DFT results

rev-vdW-DF2 run on GeBiSb₃S₇ [P3m1, no. 156] finished: direction-averaged hole mass mh (harmonic mean) = 0.372 m_0
PBE run on Al3As2Sb [Cm], on the lattice of Ga3As2Sb finished: direction-averaged hole mass mh (harmonic mean) = 0.205 m_0